Computed values

Compound  Space group  Functional  Remark  Result
AlCuHg2Se4  #82  HSE06 + SOC  -  intrinsic carrier concentration ni at T = 600 K 5.1e+15 cm^-3; intrinsic carrier concentration ni at T = 900 K 1.5e+17 cm^-3
Nb3S6Sn  #182  r²SCAN + SOC  The undoped crystal's own electrons and holes change the coefficient by 10 μV/K or more up to 10²¹ per cm³ at 300 K, up to 10²¹ at 600 K and up to 10²¹ at 900 K, and the second set's often at heavier doping and lower temperature too. Those values hang on the overlap, and on giving electrons and holes the same relaxation time. r2SCAN can close a real gap. HSE06 gives these bands no gap  intrinsic carrier concentration ni at T = 300 K 3e+21 cm^-3; intrinsic carrier concentration ni at T = 600 K 3e+21 cm^-3; intrinsic carrier concentration ni at T = 900 K 3e+21 cm^-3